DFT results

r²SCAN run on baddeleyite-type HfO2, point defect Cd_Hf finished: N_unpaired (q = 0) = 0.0, N_unpaired (q = -1) = 1, N_unpaired (q = -2) = 0.0
r²SCAN+rVV10 run on hydroxyl-terminated α-Al2O3(0001), 15.3 bridging OH per nm², reaction O-H* + SiH2Cl2 → O-SiH2Cl* + HCl (first ligand exchange), 1.37 nm² slab cell (remark: not checked against measurements) finished: precursor-state adsorption energy before reaction (negative = bound) = -0.57 eV, reaction energy ΔE, separated reactants → separated products = 0.10 eV, best-site reaction energy including product desorption, from separated reactants to separated products (best of the sites found) = -0.42 eV, energy of the adsorbed products relative to the separated reactants, before desorption = -0.27 eV, product desorption energy = 0.37 eV
r²SCAN-D4//PBE0-D3(BJ) run on gas-phase reaction Ta(NEt2)5 → Ta(NEt2)4 + NEt2 (remark: not checked against measurements) finished: ΔH_diss(298 K) of the bond = 247.7 kJ/mol
ωB97M-V//r²SCAN+rVV10 run on β-phase Si3N4(0001) covered by 6.0 OH and 6.0 NH per nm², full inhibitor layer of bis(dimethylamino)dimethylsilane (bound by SiMe2(NMe2)2 + H* → SiC4H12N* + C2H7N), lateral cell area 1.50 nm², 2.0 molecules per square nanometre (remark: r2SCAN+rVV10 missed its lab check on layers' densities and losses; the slab has a lower form) finished: mean reaction energy per molecule = -1.26 eV, reaction energy of putting back the most weakly held molecule = -1.43 eV
ωB97M-V//ωB97X-D3(BJ) run on gas-phase dissociative electron attachment e⁻ + SnEt → Sn + C2H5⁻ (remark: not checked against measurements; an atom's spin-orbit lowering may be too small) finished: thermodynamic threshold (T = 0 K) = 2.28 eV
HSE06 run on B2 ScAl, crystal structure from r2SCAN finished: ballistic-limit conductance per cross-sectional area, current crossing the (001) plane = 0.379 ×10¹⁵ S/m², ballistic-limit conductance per cross-sectional area, current crossing the (110) plane = 0.387 ×10¹⁵ S/m², ballistic-limit conductance per cross-sectional area, current crossing the (111) plane = 0.381 ×10¹⁵ S/m²
harmonic transition-state theory on rev-vdW-DF2 run on elementary step Ir(C2H4)(CO)3* → Ir(CO)3* + C2H4* on IrAl(110) with mixed Al/Ir termination (remark: this method missed its lab check on barriers; the barrier may be too low, as DFT didn't follow the whole path; the barrier may be far too high, as the path may not begin at the reactant's lowest pose) finished: log10 of the forward rate constant in s⁻¹ at 200 °C = 5.9, log10 of the forward rate constant in s⁻¹ at 300 °C = 7.3, log10 of the forward rate constant in s⁻¹ at 400 °C = 8.3, log10 kb (s⁻¹ per site, unit coverages) at 300 °C = 2.8
r²SCAN run on amorphous 4:1:1 indium-gallium-zinc oxide, In atom (bonded to 5 O; 3.07 Å from the defect) at an O vacancy holding one H (charge +1; as H on metal; the missing O was bonded to 3 In and 1 Ga; nearest metals In at 2.2 Å, In at 2.2 Å, In at 2.3 Å, Ga at 2.4 Å and In at 3.1 Å) (remark: not checked against measurements; a learned potential made the glass; without the cell's charged background, about 0.2 eV higher per unit of positive charge; with the core hole its sign may differ) finished: initial-state ΔBE(In 1s) vs. the In mean in the defect-free film = -0.02 eV, In 1s binding energy shift without final-state effects, relative to the same atom in the absence of the defect = 0.19 eV
B3LYP-D4/C-PCM run on aqueous Si-N acid hydrolysis of Si(NH2)2F-NHSiH3 (SiN cluster model) with H3O⁺, 1 further explicit water, etchant at 1 mol/L, associative path (remark: this method missed its lab check; probably overstates the barrier, as another protonated group would leave first; with so few waters the separated reactants lie too high, so the etchant seems too reactive; ωB97M-V's Si-N barriers are far below those from measured etch rates) finished: G(top) − G(bottom) at 25 °C for the two points that set the ωB97M-V barrier = 83.9 kJ/mol
r²SCAN run on monoclinic ZrO2 (P21/c), Al on Zr's site next to interstitial H, charge -2, C1 symmetry finished: shortest defect bond length d_H-Zr from a single-k-point calculation in the 72-site supercell = 1.968 Å, mean Al–O distance over 4 neighbors of the defect Al atom in a 72-site cell with one k-point = 1.903 Å, total spin magnetic moment = 0 μ_B
r²SCAN+rVV10 run on trisilylamine adsorbed on Si0.5Ge0.5(100)-(2×1), with one H on each dimer atom, coverage 0.82 per nm², intact (remark: one random arrangement of the alloy) finished: net QTAIM charge of the adsorbate = -0.02 e, vacuum energy level shift on adsorption = -0.01 eV
HSE06 ΔSCF on r²SCAN+rVV10 geometries run on α-cristobalite SiO2(101) with 4.9 single silanols per nm², N atom (in C2H6NSi; bonded to 2 C and Si; accepting an H bond from O) of the adsorbed product of the step O-SiH(NMe2)2* → O-SiH(NMeCH2)* + HNMe2 (earlier: SiH(NMe2)3 binds at O-H and loses NMe2 as HNMe2), coverage 0.61 per nm² (remark: its lab check passed, but had no case like this; the product may have lower forms) finished: N 1s core-electron binding energy (CEBE) from the adsorbate-free substrate's vacuum level on a scale anchored to one measured line = 404.48 eV